First-principles data

compound & symmetry & system & theory & remark & result \\
\hline
first TS of the aqueous Si(OH)$_2$F-OSiH$_3$ + H$_3$PO$_4$ reaction (Si-O bond breaking, cluster model of SiO$_2$) & - & 6 further explicit waters, etchant at 1 mol/L, associative path; at this point: Si-O forms & ωB97M-V/SMD//B3LYP-D4 & - & Si–O(leaving group) Wiberg bond index 0.73; q$_{IAO}$(central Si) 1.95 e; q$_{IAO}$(leaving O) -1.01 e; Wiberg bond order of the Si–O bond being formed 0.21 \\
3C-carborundum & - & C interstitial (C$_{i}$), net spin moment: 1 μB for charge +1, 2 μB for charge 0 & HSE06 & the spin is unsure; such barriers missed their lab check, and real ones can be far lower & classical electron capture barrier at charge +1 from the configuration coordinate diagram 0.00 eV; Marcus electron-capture barrier, q = +1 0.00 eV; hole capture barrier from Marcus theory (initial charge state 0) 0.68 eV \\
monoclinic zirconium oxide & P2$_1$/c & Pt atom occupying a Zr lattice site (Pt$_{Zr}$), net spin moment: 2 μB for charge +2, 1 μB for charge +1 & r2SCAN & the same atoms are lower as another defect; one charge would lose its carrier to a band; such values missed their lab check & effective phonon energy ħΩ in charge state +2, along the +2/+1 configuration coordinate 31 meV; Franck–Condon energy E$_{FC}$ in final charge state +1, from the ground-state geometry of initial charge state +2 0.53 eV; S$_{HR}$ in charge state +1, from the geometry of charge state +2 10; effective phonon energy ħΩ in charge state +1, along the +2/+1 configuration coordinate 38 meV; luminescence band width at 0 K for capture of an electron by the defect with charge +2 0.44 eV \\
hafnium dioxide & Pca2$_1$ & La–Zr complex (La$_{Hf}$–Zr$_{Hf}$), charge 0, spin 1/2, about C1 symmetry, nucleus: Hf with 7 O at 2.02 to 2.25 Å, 2.1 Å from the atom with the most spin & r2SCAN on HSE06 geometries & a lower, rearranged state exists; the electron may be partly the host's own; the isotropic part lacks core polarization & isotropic component of the ¹⁷⁷Hf hyperfine tensor -21.5 MHz; ¹⁷⁷Hf anisotropic hyperfine parameter b (A∥ = a + 2b) -0.82 MHz \\
amorphous In-Ga-Zn-O (In:Ga:Zn = 3:2:1) & - & O atom (bonded to 3 In and 1 Zn; 3.39 Å from the defect) at an O vacancy holding one H (charge +1; as H on metal; the missing O was bonded to 4 In; nearest metals In at 2.0 Å, In at 2.2 Å, In at 2.2 Å, In at 2.3 Å and Ga at 3.3 Å) & r2SCAN & not checked against measurements; a learned potential made the glass; without the cell's charged background, about 0.2 eV higher per unit of positive charge; with the core hole its sign may differ & initial-state chemical shift of the O 1s binding energy from its mean in the defect-free film 0.36 eV; initial-state O 1s core-level binding energy shift relative to the same atom in the defect-free structure 0.10 eV \\
non-crystalline In-Ga oxide of metal composition In:Ga = 2:1 & - & Ga atom (with a share of the trapped electrons; neighbours O at 1.86, 1.87 and 1.99 Å; nearest metal In at 2.64 Å; 4.09 Å from the defect) at interstitial H (charge -1; as a hydroxyl; nearest metals In at 2.5 Å, Ga at 2.6 Å, In at 2.6 Å, In at 2.7 Å and In at 3.3 Å) & HSE06 on r2SCAN geometries & such values missed their lab check; a learned potential made the glass; metals trap two of the electrons, and in HSE06 such forms are almost never as stable as charge +1; the sign means little, as η is near 1 & ⁷¹Ga quadrupolar coupling constant C_Q -29.8 MHz; EFG asymmetry parameter η 0.94 \\
amorphous SiO2 with 4.1 OH per nm² & - & reaction O-H* + O-VOCl2* → (O)2VOCl* + HCl (later ligand exchange; following O-H* + VOCl3 → O-VOCl2* + HCl; the grafted V is bonded to one O of the surface), 1.45 nm² cell & rev-vdW-DF2//r2SCAN+rVV10 & r2SCAN+rVV10 missed its lab check on barriers; one patch of a glass that a learned potential made & activation barrier relative to the start of the reaction pathway 0.66 eV; activation energy of the reverse reaction starting from the adsorbed products 0.24 eV; maximum uphill energy along the full pathway through desorption, from any state to any later one 0.66 eV \\
the reaction Al(CH2CHCH2)(N(CH3)2)2* → Al(N(CH3)2)2* + CH2CHCH2* on Al-terminated Ni2Al3(10-11) & - & - & RPBE//rev-vdW-DF2 & the barrier may be too low, as DFT didn't follow the whole path; the barrier may be far too high, as the path may not begin at the reactant's lowest pose & activation energy from the adsorbed reactant 0.39 eV; apparent activation barrier, referenced to the gas-phase reactant -1.06 eV \\
Mg1 O2 Zn1 & Pmc2$_1$ & Si atom occupying a Mg lattice site (Si$_{Mg}$), chemically ordered alloy & r2SCAN & - & Bader charge of the Si atom in charge state +2 3.30 e \\
Rh & Fm-3m & randomly placed As atoms on Rh sites, 12.0 per 100 lattice sites & PBEsol & - & density of states at the Fermi level 1.2 states/(eV atom) \\
the gas-phase protolysis SnCl2F2 + HF → SnClF3 + HCl & - & - & ωB97X-D3(BJ) & - & singlet TS entropy relative to isolated reactants (T = 298 K, p = 1 bar) -138.3 J/(mol K); ZPVE term in the enthalpy barrier for the singlet channel with respect to infinitely separated reactants -3.5 kJ/mol \\
HfZrO4 & Pc & Ge on Hf's site, net spin 1 μB at charge -1 and 0 μB at charge -2 & r2SCAN & one charge is never the lowest (negative U) & mass-weighted displacement ΔQ between charge states -1 and -2 2.16 amu^½ Å; max. atomic displacement, -1/-2 0.17 angstrom \\
(CH$_3$)$_3$CNH$_2$ on the (0001) surface of ruthenium precovered with 2.9 CH$_2$CHCH$_2$ species per nm² & - & surface cell area 1.02 nm² & rev-vdW-DF2 & - & shortest interfacial N–Ru bond, adsorbate N to surface Ru 2.28 angstrom; longest intra-adsorbate C-C bond length 1.54 angstrom; d_C–N of the adsorbed species 1.50 angstrom \\
gas-phase dissociation P(NHMe)3 → P(NHMe)2 + NHMe & - & - & PBE0-D3(BJ)//ωB97X-D3(BJ) & not checked against measurements & bond dissociation energy (BDE) at 0 K 3.12 eV \\
a Ga vacancy near the interface of Al2SiO5 on GaN(0001) & - & 6.1 Å into the GaN from interface 1, the Ga face, (0001), of GaN against Al2SiO5, at a site bonded to 4 N & HSE06 & one site in one model; a metastable level; the defect moves or rebonds away from this site; not converged with the cell's size; this method missed its lab check & trap energy E$_T$ − E$_V$ for the +3/+2 transition, with respect to the GaN valence band 1.05 eV; thermodynamic transition level (+3/+2), energy below the conduction band edge of GaN 2.16 eV; thermodynamic charge-state transition energy (+3/+2) measured from the valence band top of amorphous Al$_2$SiO$_5$ 1.84 eV; E$_{CBM}$(a-Al$_2$SiO$_5$) − ε(+3/+2) 3.88 eV \\
CrF3(01-12) at its fivefold site & - & reaction Cr* + 3 F* + 3 Sn(acac)2(g) → Cr vacancy + Cr(acac)3(g) + 3 SnF(acac)(g) at a top Cr atom (originally bonded to 5 F), 1.27 nm² cell & RPBE//r2SCAN+rVV10 & r2SCAN+rVV10 missed its lab check on which materials etch; includes a rearrangement of the surface; its electronic state is in doubt & overall energy of reaction per atom etched 0.32 eV \\